Calculated properties

near-interface Si dangling bond backed by three Si, HfO2 on Si(001), 0.7 Å into the Si from interface 2, the lower (001) face of Si against HfO2, total charge 0, reaction: Si• + H2 → Si-H + H
functional: r²SCAN+rVV10
remark: one path at one site in one model; the same calculation in HSE06 missed its lab check
energy of the separated products relative to the separated reactants: 1.20 eV

the gas-phase oxidative addition Ru(C6H6) + GeH4 → RuH(C6H6)(GeH3)
functional: PW6B95-D3(BJ) on a saddle from the learned potential OrbMol-v2
remark: not checked against measurements; DFT didn't confirm this saddle
singlet transition-state energy without ZPE relative to the free reactants: 27.0 kJ mol⁻¹

V2N (vanadium nitride) in P-31m, Pt_{V}
functional: r²SCAN
remark: not checked against measurements
heat of solution of platinum (references: bulk Pt and bulk V): 3.21 eV

amorphous HfO2 with 6.7 F per nm², Cl atom (bonded to Ta, and to Hf of the surface; one of 2 alike) of intact adsorbed TaCl5, coverage 0.84 per nm²
functional: PBEsol ΔSCF on r²SCAN+rVV10 geometries
remark: its lab check passed, but had no case like this; one small patch, and a learned potential made the glass; the surface is metastable, as it has a lower form
Cl 2p3/2 BE (vs. E_vac of the adsorbate-free surface, one-point calibration to experiment): 205.26 eV